First-principles data

At the DFT-r2SCAN level, the (100) surface of ScTaO4 in I-4m2 (3.9 Å film) shows a γ_surf of 0.80 J/m². At the DFT-PBEsol level, the monoclinic NiFeB2 (010) surface in P21/m (4.5-Å-thick slab) (remark: doubtful) shows a γ_surf of 3.33 J/m².